HSE06 gives MoHf4 (Fmmm, no. 69) a volume of 21.0 Å³ per atom. r2SCAN gives Mg2Zn3Se3Te2 (R3m) a volume of 26.6 Å³ per atom. PET-OMAD-S (machine-learned potential) gives TlRb2Cl5 (I4mm, no. 107) a volume of 33.3 Å³ per atom. MACE-MPA-0 (machine-learned potential) gives Na4C4P3N (Fmm2) (C2 order) (remark: doubtful: it relaxed to a cell whose proportions differ from the given one's by over 8%) a volume of 21.6 Å³ per atom.